{"formula": "silver cadmium zirconium sulfide (Ag2CdZrS4)", "sg": "I-42m", "case": "under biaxial strain of -1.5% in the (100) plane", "xc": "HSE06", "lowest zone-center optical phonon frequency (negative if imaginary) [cm⁻¹]": 39.82}
{"formula": "intermetallic LiHfCu4", "sg": "F-43m", "xc": "PBEsol", "lowest zone-center optical phonon frequency (negative if imaginary) [cm⁻¹]": 109.6}
{"formula": "sodium zinc fluoride (Na3ZnF6)", "sg": "C2/m", "xc": "PBEsol", "lowest zone-center optical phonon frequency (negative if imaginary) [cm⁻¹]": 57.46}
{"formula": "cesium copper carbide (CsCuC2)", "sg": "P42/mmc", "xc": "r2SCAN+D3(BJ)", "lowest zone-center optical phonon frequency (negative if imaginary) [cm⁻¹]": 28.77, "mean high-frequency relative permittivity": 3.581, "polarization-averaged long-wavelength refractive index": 1.892}
{"formula": "lanthanum silver oxide (La2Ag2O5)", "sg": "C2/m", "case": "under biaxial strain of -1.5% in the (100) plane", "xc": "SevenNet-l3i5 (machine-learned potential)", "lowest zone-center optical phonon frequency (negative if imaginary) [cm⁻¹]": 62.99}
{"formula": "niobium nitride (Nb4N5)", "sg": "I4/m", "case": "+1.5% strain along the [100] axis, no transverse cell relaxation", "xc": "r2SCAN", "lowest zone-center optical phonon frequency (negative if imaginary) [cm⁻¹]": 113.8}
{"formula": "intermetallic ScLaNi4", "sg": "F-43m", "xc": "PET-OMat-S (machine-learned potential)", "lowest zone-center optical phonon frequency (negative if imaginary) [cm⁻¹]": 110.2}
{"formula": "Fe7Ga", "sg": "I4/mmm", "case": "+1.5% biaxial strain in the (110) plane", "xc": "MACE-MPA-0 (machine-learned potential)", "lowest zone-center optical phonon frequency (negative if imaginary) [cm⁻¹]": 146.8}